Calculated properties

(11-20) InAl4P5 surface in R3m, 3.9 Å thick layer by PBEsol → electron affinity (EA) 3.82 eV